Computed values

compound & case & theory & remark & transition level above valence band of bixbyite In2O3 (+6/+5) [eV] & transition level above valence band of bixbyite In2O3 (+5/0) [eV] \\
\hline
amorphous Al₂O₃/bixbyite In₂O₃(001) heterostructure containing a near-interface N_O center with extra H & located in bixbyite-type In₂O₃ at a distance of 2.5 Å from interface 1 & HSE06 & one site in one model; the passivant doesn't stay bonded at the defect; includes a wider rearrangement of the stack; an unsure charge correction; its depth differs with its charge; this method missed its lab check & 1.30 & 1.69 \\